Computed values

[r2SCAN] Nb3AsTe3 (P63/m), I substituting for Te, 1 in 18: density of states N(E) averaged over approximately E_F ± 0.4 eV = 0.418 states/eV per atom
[HSE06] Co2Cu5 (C2/m), (100) slab, 8.2 Å film: calculated energy gap = 0.0 eV